1. AlLaPt2 in Pnma, #62: r2SCAN net magnetic moment 0.00 μB/atom
2. BaPtF6 in R-3m: HSE06 net magnetic moment 0.00 μB/atom
3. Ba5Ca2Th2O11 in I4/mmm: r2SCAN net magnetic moment 0.00 μB/atom
4. CoFe2Os in Fm-3m, #225: r²SCAN+rVV10 net magnetic moment 2.22 μB/atom
5. Li3ScSi3Y in P4/nmm, #129: PBE net magnetic moment 0.00 μB/atom
6. Ba2MnFeO5 in Cc: r2SCAN net magnetic moment 0.00 μB/atom
7. BeBr4Tl2 in P4_2/mcm, #132: r2SCAN net magnetic moment 0.00 μB/atom
8. AsLaPRu2 in P4/nmm, #129: PBEsol net magnetic moment 0.00 μB/atom